Simulation summary

(101) Hf2MnB2 surface in P4/mbm, tetragonal, 5.8 Å film by HSE06 hybrid DFT → electronic DOS in a window of about ±0.2 eV centered on the Fermi energy 0.303 states/eV per atom, spin polarisation in the vicinity of the Fermi level -7.20 %, maximum atom-resolved spin moment 3.892 μB
(101) Ni8Sb surface in I4/mmm, tetragonal, 12.9 Å film by r2SCAN meta-GGA → electronic DOS in a window of about ±0.2 eV centered on the Fermi energy 1.115 states/eV per atom, spin polarisation in the vicinity of the Fermi level -60.35 %, maximum atom-resolved spin moment 0.636 μB